Calculated properties

r2SCAN+rVV10 run on AgPuI4 (P2/m) finished: formation energy per atom = -1.01 eV atom⁻¹